DFT results

Q: What does MVS give for cubic MoRhTaTi in No. 216 (remark: doubtful)?
A: The density of electronic states g(E) within roughly 0.2 eV on either side of the Fermi level is 0.441 states/eV per atom.

Task: estimate the r²SCAN result for double perovskite strontium aluminum niobate ((111)-plane biaxial strain: +2%).
Answer: elastic strain energy 10.99 meV/atom and direction-averaged in-plane stress σip (positive for tension) 7.534 GPa

Q: What does r²SCAN give for Ta5W in P4/mmm?
A: The phonon-limited basal-plane resistivity at 300 K is 12.16 uOhm cm, the phonon-induced electrical resistivity in the c direction at 300 K is 22.49 uOhm cm, the λe-ph is 0.738 and the electron mean free path λ (300 K) is 4.566 nm.

Q: What does DFT-LDA give for orthorhombic BiCdPSi in No. 24?
A: The average volume per atom is 25.5 A^3/atom.